Calculations on monoclinic WSMoO9 in P2/m with GGA-PBEsol yield an average distance from the S site to its 6 nearest neighbors of 1.687 Å.
Calculations on monoclinic Pb5CdS6 in C2/m with GGA-PBEsol yield an average distance from the S site to its 6 nearest neighbors of 2.915 Å.
Calculations on RbKLa2S4 in C2/m with GGA-PBE yield an average distance from the S site to its 6 nearest neighbors of 3.134 Å.
With GGA-PBEsol, we obtain for monoclinic Mg2CdZnS4 in C2/m an average distance from the S site to its 6 nearest neighbors of 2.605 Å.